DFT results

Formula  Symmetry  System  Theory  Remark  Smallest-magnitude principal value of the ⁶⁷Zn hyperfine tensor [MHz]  ⁶⁷Zn principal hyperfine coupling constant (intermediate in magnitude) [MHz]  ⁶⁷Zn HFC tensor eigenvalue of greatest magnitude [MHz]
zincite (zinc(II) oxide)  -  carbon dopant on an oxygen site, charge +1, spin 3/2, about C3v symmetry, nucleus: Zn with 3 O at 1.93 Å and 1 C at 2.17 Å, 2.17 Å from the atom with the most spin  hybrid DFT (HSE06)  this charge is never the stable one; the isotropic part lacks core polarization  4.17  -8.22  -8.22
InGaZnO<sub>4</sub> (IGZO)  P2/m  zinc-on-gallium antisite next to a silicon dopant on a gallium site, Ga and Zn ordered in rows, charge +1, spin 1/2, about C1 symmetry, nucleus: Zn with 5 O at 1.95 to 2.17 Å, part of the defect, 2.15 Å from the atom with the most spin  hybrid DFT (HSE06)  the isotropic part lacks core polarization  -9.19  -9.72  -10.2